Computed values

transition-state theory on rev-vdW-DF2//r2SCAN+rVV10 gives the reaction O-SiH2Me* + O3 → O-SiHMe(OOOH)* (oxidant's insertion; following O-H* + SiH3Me → O-SiH2Me* + H2; the grafted Si is bonded to one O of the surface) on alpha-cristobalite SiO2 (101) surface, single silanol coverage 4.9 /nm² (surface cell area 1.63 nm²) (remark: not checked against measurements; its electronic state is in doubt; one determinant describes ozone poorly) a log₁₀ of the rate of crossing the barrier from the gas, per free site, in s⁻¹, at p = 1 Torr and T = 100 °C of 3.1, a log₁₀ of the rate of crossing the barrier from the gas, per free site, in s⁻¹, at p = 1 Torr and T = 200 °C of 2.7, a log₁₀ of the rate of crossing the barrier from the gas, per free site, in s⁻¹, at p = 1 Torr and T = 300 °C of 2.5, a log₁₀ of the rate of crossing the barrier from the gas, per free site, in s⁻¹, at p = 1 Torr and T = 400 °C of 2.4, a log10(k/s⁻¹) from the adsorbed state at 100 °C of 9.9 and a log10(k/s⁻¹) from the adsorbed state at 200 °C of 10.1.